Calculated properties

BEEF-vdW on rev-vdW-DF2 geometries run on clean Al(111), ordered monolayer of the carboxylic acid C7H6O2 (R-COOH → RCOO* + ½ H2, R = phenyl), 4.15 molecules per nm², 2 per cell (remark: not checked against measurements; a thicker slab binds a little more weakly) finished: monolayer formation energy per molecule from the uncoated substrate and the vapor (negative values favorable) = -1.96 eV
r2SCAN+rVV10 run on amorphous SiOCN with 11% H (modelled as Si40O40N18C10H14), reaction Si-N + H2S → Si-SH + H-N of one molecule with one Si-N bond, at one 1.75 Å bond picked for a low product, with the attacked Si bonded to 2 O and 2 N, and the leaving N to 3 Si at angles of 125° and 126° to the bond, in the product (remark: the glass is a bond-switching model) finished: d(Si–N) between the attacked and leaving atoms = 3.16 angstrom, Si–S distance (attacked atom to the molecule's S) = 2.09 angstrom, separation of the migrating hydrogen from the molecule-derived sulfur = 3.06 angstrom, distance d(N–H) between the leaving and transferred atoms = 1.01 angstrom
r2SCAN meta-GGA run on orthorhombic zirconium disilicide (Cmcm, #63), germanium-on-silicon substitution, the lowest of the inequivalent sites, rich limits set by the pure elements or spontaneous vacancies, ignoring other compounds (remark: not checked against measurements) finished: dissolution energy of Ge from bulk Ge (Zr-rich) = -0.72 eV, dissolution energy of Ge from bulk Ge (Si-rich) = 0.07 eV
PBEsol ΔSCF on r2SCAN geometries run on gallium nitride, lithium-zinc pair (Li(i)–Zn(Ga)), charge 0, atom: N with 1 Li at 1.93 Å, 3 Ga at 1.93 to 1.95 Å and 1 Zn at 2.11 Å, 1.9 Å from the defect (remark: such values missed their lab check) finished: N 1s core-level shift (CLS) referenced to the ideal bulk crystal = -0.24 eV